Calculated properties

r2SCAN+rVV10 run on BiGe16Te15 (R-3m, #166) finished: volume = 29 Å3/atom
r2SCAN+rVV10 run on SrCuSbS3 (Pmn2_1, #31) finished: volume = 23 Å3/atom